DFT results

DFT-r2SCAN predicts that LaMoN3 (R3c, no. 161) has a K_0 of 151 GPa. DFT-r2SCAN predicts that Y7Th2C3N3F6 (P3m1, no. 156) has a K_0 of 134 GPa. r2SCAN+rVV10 predicts that Sr12Ca4BiAs3Te10 (R-3m) has a K_0 of 37 GPa. DFT-r2SCAN predicts that TiNb3Al8 (I4/mmm, no. 139) has a K_0 of 136 GPa. r2SCAN+U gives Li2Mg3Ni2AlO8 (P-1, no. 2) a K_0 of 164 GPa. DFT-r2SCAN gives WSiP3 (P-3m1) a K_0 of 47 GPa. r2SCAN+U predicts that chromium(III) arsenite (Pnma, no. 62) has a K_0 of 164 GPa. r2SCAN+rVV10 predicts that Bi2NiO4 (P4/ncc, no. 130) has a K_0 of 78 GPa. DFT-r2SCAN predicts that Hf5Ru6Ga2 (I4/mmm, no. 139) has a K_0 of 206 GPa. r2SCAN+rVV10 gives Mg7Zn2As2Te6 (P-4m2, no. 115) a K_0 of 44 GPa. DFT-r2SCAN gives NbTcO4 (Pbcn, no. 60) a K_0 of 250 GPa. r2SCAN+U+rVV10 predicts that MnO(SO4) (C2/c, no. 15) has a K_0 of 95 GPa. DFT-r2SCAN gives HfCu4Si2 (P42/mnm, no. 136) a K_0 of 162 GPa. DFT-r2SCAN gives WNi6Sb (P21/m, no. 11) a K_0 of 214 GPa. DFT-r2SCAN predicts that ordered In0.5Al0.5F3 (Fm-3m, no. 225) has a K_0 of 114 GPa. r2SCAN+rVV10 predicts that CsCl-type ruthenium monosilicide has a K_0 of 287 GPa.